compound	space group	system	functional	result
WMo3S8	Imm2	-1.5% biaxial strain in the (010) plane	PBE+D3(BJ)	maximum first-shell Mo–neighbour separation r_max 2.396 angstrom; strain component in the direction normal to (010) 0.531 %
ordered W₀.₇₅Mo₀.₂₅S₂	Imm2, No. 44	-	PBE+D3(BJ)	maximum first-shell Mo–neighbour separation r_max 2.407 angstrom